Simulation summary

PBE gives the (010) surface of Ru2CoNi3Al6 (space group Cmmm) (12.5 Å film) an electronic density of states near the Fermi level (within about 0.2 eV) of 0.449 states/eV per atom. LDA predicts that MnFeSSe (space group Pmm2) (remark: doubtful) has an electronic density of states near the Fermi level (within about 0.2 eV) of 0.831 states/eV per atom, a ⟨v$_F$⟩ of 1.768 10⁵ m/s, a spin polarisation of the electronic states near the Fermi level of -35.20 % and a largest on-site spin moment of 2.109 μ_B. r²SCAN gives the (111) facet of bcc In (15.1 Å film) (remark: doubtful) an electronic density of states near the Fermi level (within about 0.2 eV) of 0.319 states/eV per atom. r²SCAN gives the (010) facet of TaTiSi$_4$ (space group Amm2) (7.1 Å film) an electronic density of states near the Fermi level (within about 0.2 eV) of 0.405 states/eV per atom. r²SCAN predicts that the (110) surface of B20 PtAl (space group P213) (3.4 Å film) has an electronic density of states near the Fermi level (within about 0.2 eV) of 0.568 states/eV per atom. PBE+D3(BJ) predicts that CdI2-type IrTe$_2$ has an electronic density of states near the Fermi level (within about 0.2 eV) of 0.569 states/eV per atom and a ⟨v$_F$⟩ of 6.056 10⁵ m/s. PBEsol predicts that GeSi$_4$C (space group Cm) has an electronic density of states near the Fermi level (within about 0.2 eV) of 0.079 states/eV per atom. LDA (VWN) predicts that the (100) surface of Ag2NiSn (space group P4/nmm) (8.3 Å film) has an electronic density of states near the Fermi level (within about 0.2 eV) of 0.437 states/eV per atom. revPBE predicts that MoFeGa (space group I4mm) (remark: doubtful) has an electronic density of states near the Fermi level (within about 0.2 eV) of 0.722 states/eV per atom and a ⟨v$_F$⟩ of 3.034 10⁵ m/s. PW91 predicts that a film, in (010) orientation, of RbCs (about 13 Å thick (on the ordered crystal's own axes), with Ba for the outermost Cs) has an electronic density of states near the Fermi level (within about 0.2 eV) of 1.482 states/eV per atom. PBE+D3(BJ) predicts that a 2D form of 2H-LaBr$_2$ (4 layers) has an electronic density of states near the Fermi level (within about 0.2 eV) of 1.446 states/eV per atom. PBEsol predicts that the (100) facet of AlGa (space group Cmmm) (18.2 Å film) has an electronic density of states near the Fermi level (within about 0.2 eV) of 0.412 states/eV per atom.